Computed values

With r²SCAN, we obtain for Nb4Pt5Ge5 [I-4, No. 82] a heat of formation of -0.6 eV atom⁻¹.
Calculations on Mn2Pd4GaSn [R-3m] with r²SCAN yield a heat of formation of -0.6 eV atom⁻¹.
Experimentally, Ge3N4 (phase not stated) has a formation enthalpy of -15.1 kcal/mol (298 K). Calculations on Ge3N4 [I-43d, No. 220] with r²SCAN yield a heat of formation of -0.1 eV atom⁻¹.
Calculations on Y2ZnSe [R-3m, No. 166] with r²SCAN yield a heat of formation of -1.2 eV atom⁻¹.
Calculations on CaPt6B2 [P6/mmm, No. 191] with r²SCAN yield a heat of formation of -0.6 eV atom⁻¹.
Calculations on Ti3RhC [Cmcm] with r²SCAN yield a heat of formation of -0.8 eV atom⁻¹.
With r²SCAN, we obtain for PbCeWO6 [P-31c, No. 163] a heat of formation of -2.5 eV atom⁻¹.
With r²SCAN+rVV10, we obtain for Rb3PaSe8 [I-42m, No. 121] a heat of formation of -1.1 eV atom⁻¹.
Calculations on La7TcBr12 [R-3, No. 148] with r²SCAN+rVV10 yield a heat of formation of -1.9 eV atom⁻¹.
With r²SCAN, we obtain for Mg3RhIr2Sn3 [P-62m, No. 189] a heat of formation of -0.4 eV atom⁻¹.
With r²SCAN, we obtain for Na2CaOsO6 [P2_1/c, No. 14] a heat of formation of -1.8 eV atom⁻¹.
With r²SCAN, we obtain for LaRuPd2Ga4 [R-3m, No. 166] a heat of formation of -0.6 eV atom⁻¹.
Calculations on Na3Pa2PuTe6 [C2/m, No. 12] with r²SCAN+rVV10 yield a heat of formation of -1.2 eV atom⁻¹.
Calculations on CuNiTe4 [C2/m, No. 12] with r²SCAN yield a heat of formation of -0.1 eV atom⁻¹.
With r²SCAN, we obtain for Ti4Rh15Sn [P4/mmm] a heat of formation of -0.6 eV atom⁻¹.
Calculations on CaAgGa3 [Cmcm, No. 63] with r²SCAN yield a heat of formation of -0.4 eV atom⁻¹.
With r²SCAN, we obtain for Ta2Nb3B6 [Cmmm] a heat of formation of -0.8 eV atom⁻¹.
Calculations on BaCuNpSe3 [P2_1/m, No. 11] with r²SCAN+rVV10 yield a heat of formation of -1.7 eV atom⁻¹.
With r²SCAN, we obtain for LiYbBO3 [P2_1/c, No. 14] a heat of formation of -2.8 eV atom⁻¹.
Calculations on Na3Cd2FeO6 [C2/m, No. 12] with r²SCAN+U yield a heat of formation of -1.5 eV atom⁻¹.
With r²SCAN+U, we obtain for Zn4Mn5Te3O18 [C2/c] a heat of formation of -1.7 eV atom⁻¹.
With r²SCAN, we obtain for Ti4AlC2S [P-6m2, No. 187] a heat of formation of -1.1 eV atom⁻¹.
Calculations on In2Bi [Fmmm, No. 69] with r²SCAN+rVV10 yield a heat of formation of 0.0 eV atom⁻¹.
With r²SCAN, we obtain for BaTe2O6 [Cmcm, No. 63] a heat of formation of -1.7 eV atom⁻¹.